{"compound": "substitutional nitrogen impurity (N_O) in amorphous In-Ga-Zn-O of composition In:Ga:Zn = 2:3:1", "system": "at an O site originally bonded to Ga at 1.94 Å, Ga at 2.06 Å, In at 2.23 Å, In at 2.37 Å", "method": "HSE06 (relaxed in HSE06)", "remark": "a learned potential made the glass; not checked against measurements, and a related check on crystals missed; one site in one model", "effective electron–electron correlation energy U [eV]": -1.08}
{"compound": "interstitial H in amorphous Ga-Zn oxide (Ga:Zn = 1:2)", "system": "charge 0, with H bonded to Zn at 1.78 Å, Zn at 1.81 Å, Zn at 1.98 Å, and 2.46 Å from the nearest O", "method": "DFT-r2SCAN", "remark": "a learned potential made the glass", "QTAIM charge of H [e]": -0.28}
{"compound": "gas-phase reaction Co(tfac)3 → Co(tfac)2 + tfac", "system": "tfac: trifluoroacetylacetonato", "method": "ωB97M-V//PBE0-D3(BJ)", "remark": "not checked against measurements; the functionals disagree widely", "BDE_298 [kJ mol⁻¹]": 186.6, "reaction Gibbs free energy at 298 K and 1 bar [kJ mol⁻¹]": 109, "reaction Gibbs free energy at 500 K and 1 bar [kJ mol⁻¹]": 55, "reaction Gibbs free energy at 700 K and 1 bar [kJ mol⁻¹]": 1}
{"compound": "bare (0001)-oriented ruthenium surface", "system": "Cl atom (in Cl3MoO; bonded to Mo, and to 2 Ru of the surface; one of 2 alike) of the adsorbed product of the step MoOCl4 → MoOCl3* + Cl*, coverage 0.99 per nm²", "method": "r2SCAN ΔSCF on r2SCAN+rVV10 geometries", "remark": "not checked against measurements; the product may have lower forms", "ΔE_B(Cl 2p3/2) relative to Mo-bonded Cl in MoOCl₄ gas with the surface's pre-adsorption work function added [eV]": -2.07, "initial-state contribution to the Cl 2p3/2 core-level shift relative to Cl bonded to Mo in gas-phase MoOCl₄, with the work function of the adsorbate-free surface added [eV]": 0.34, "core-hole screening part of the Cl 2p3/2 CLS relative to Cl bonded to Mo in an isolated MoOCl₄ molecule, with the pre-adsorption surface work function added to the binding energy [eV]": -2.41}
{"compound": "reaction Co(acac)2* + H* → Co(acac)* + Hacac* on Si-terminated CoSi2(111)", "system": "Hacac: acetylacetone (enol), acac: acetylacetonate", "method": "harmonic transition-state theory on optB88-vdW//rev-vdW-DF2", "remark": "the same calculation in rev-vdW-DF2 missed its lab check on barriers; a lower path, on which other bonds change too, may exist; only an estimate, as no saddle converged", "log10(k_f/s⁻¹) at 200 °C, per site at unit coverages": 5.3, "log10(k_f/s⁻¹) at 300 °C, per site at unit coverages": 7.2, "log10(k_f/s⁻¹) at 400 °C, per site at unit coverages": 8.5, "log10 of the site-normalized backward rate constant in s⁻¹ at unit coverages, 300 °C": 5.2}
{"compound": "gas-phase dissociative ionization e⁻ + Hf(OMe)4(AsH3) → Hf(OMe)4 + AsH3⁺ + 2 e⁻", "method": "r2SCAN-D4//ωB97X-D3(BJ)", "remark": "not checked against measurements", "thermochemical threshold E_th(0 K) [eV]": 9.79}
{"compound": "TiN(111), with a full layer of O in the places of the next N, and H on one O in three versus methylated amorphous SiO2 (a model of SiOCH), with 2.8 Si-CH3 and 1.4 OH per nm²", "system": "initial uptake of bis(ethylcyclopentadienyl)ruthenium after the inhibitor acetic acid (100 Pa; a full layer wherever it stays), precursor at 10 Pa", "method": "transition-state theory on r2SCAN+rVV10 (no better than guessing on published processes)", "remark": "this method missed its lab check on sticking probabilities; first steps on ideal surfaces, not a film's selectivity; one patch of a glass that a learned potential made; the slab may have a lower form; this approach missed its lab check on selectivity; uptake on oxidised TiN is rough", "base-10 logarithm of the oxidized-TiN-to-SiOCH uptake rate ratio at 250 °C": 9.3, "base-10 logarithm of the oxidized-TiN-to-SiOCH uptake rate ratio at 350 °C": 7.0}
{"compound": "otherwise uncovered silicon (001) surface with 2×1 periodicity", "system": "reaction H* + H* → H2(g) (recombinative desorption) at neighbouring atoms of two dimers in one row (Si-H and Sn-H), 2.36 nm² cell", "method": "HSE06-D3(BJ)//r2SCAN+rVV10", "remark": "not checked against measurements; a state with two lone dangling bonds may have a lower, spin-polarized form; includes a rearrangement after desorption", "E_des of the gaseous product [eV]": -0.16}
{"compound": "gas-phase dissociation Sn(iPr)(NMe2)3 → Sn(NMe2)3 + iPr", "method": "PBE0-D3(BJ)//ωB97X-D3(BJ)", "remark": "not checked against measurements", "D_0 [eV]": 2.15}
{"compound": "bare W(110)", "system": "inhibitor layer of aniline (bound by aniline → C6H6N* + ½ H2), 1.48 nm² cell", "method": "optB88-vdW//r2SCAN+rVV10", "remark": "r2SCAN+rVV10 missed its lab check on layers' densities and losses", "reaction energy per added molecule from 0 to 0.7 per nm² [eV]": -2.39, "reaction energy per added molecule from 0.7 to 1.3 per nm² [eV]": -2.59}
{"compound": "V_O+H complex in a-InZnO with In:Zn = 2:1", "system": "charge +1, with H bonded to In at 1.89 Å, In at 2.08 Å, and 2.67 Å from the nearest O", "method": "DFT-r2SCAN", "remark": "a learned potential made the glass; this method's wavenumbers just missed their lab check", "highest H vibrational frequency in the harmonic approximation [cm^-1]": 1258, "QTAIM charge of H [e]": -0.45}
{"compound": "gas-phase dissociative electron attachment e⁻ + In(OMe)3 → In(OMe)2 + OCH3⁻", "method": "ωB97M-V//ωB97X-D3(BJ)", "remark": "not checked against measurements", "thermochemical threshold E_th(0 K) [eV]": 1.33}